Simulation summary

Calculations on WSe$_2$ (P6$_3$/mmc) (2H structure, (10$\bar{1}$0)[$\bar{1}$2$\bar{1}$0] shear strain applied, other strain components free to relax) with r2SCAN+rVV10 yield a d(W–Se) of the most stretched bond at shear strain γ = 0% of 2.531 Å, a d(W–Se) of the most stretched bond at shear strain γ = 1.4% of 2.537 Å, a d(W–Se) of the most stretched bond at shear strain γ = 3.5% of 2.545 Å, a d(W–Se) of the most stretched bond at shear strain γ = 7% of 2.559 Å, a d(W–Se) of the most stretched bond at shear strain γ = 10.5% of 2.573 Å and a d(W–Se) of the most stretched bond at shear strain γ = 14% of 2.586 Å.